Simulation summary

SrPb2Zr3O9 (Amm2) by MACE-MPA-0 (machine-learned potential) -> formation energy -2.85 eV/atom
Mo4AlSe8 (R3m) by GGA-PBEsol (remark: doubtful: it includes the strain energy of another functional's geometry) -> formation energy -0.64 eV/atom
CdZn2HgSe2Te2 (Cmm2) by r²SCAN -> formation energy -0.54 eV/atom
MnNiGeSn (F-43m) by MS2 (remark: doubtful: it includes the strain energy of another functional's geometry) -> formation energy 0.21 eV/atom
Ta3Ti5Si8 (Pmm2) by PET-OMat-S (machine-learned potential) -> formation energy -0.42 eV/atom
CuScSbCl (R3m) by PBE+D3(BJ) -> formation energy -0.67 eV/atom
SiGe (Pmma) by GGA-PBE -> formation energy 0.02 eV/atom
PbTi2NbO6 (P4/mmm) by GGA-PBE -> formation energy -2.03 eV/atom
potassium tetrafluoroiodate(III) (I4/mcm) by r²SCAN -> formation energy -2.11 eV/atom
CuSbPCl (P3m1) by optB88-vdW -> formation energy -0.31 eV/atom
ReSSe (P63mc) by PBE+D3(BJ) -> formation energy -0.25 eV/atom
La4InSnGe4 (P4/m) by AM05 (remark: doubtful: it includes the strain energy of another functional's geometry) -> formation energy -0.81 eV/atom
GaAlO3 (Pm-3m) by r²SCAN -> formation energy -1.75 eV/atom
Ca2SnPbO6 (Fm-3m) by r²SCAN -> formation energy -2.01 eV/atom
Zr5C2N3 (R-3m) by GGA-PBE (remark: doubtful: it includes the strain energy of another functional's geometry) -> formation energy -1.43 eV/atom
InAu2As2P (P3m1) by TPSS (remark: doubtful: it includes the strain energy of another functional's geometry) -> formation energy 0.26 eV/atom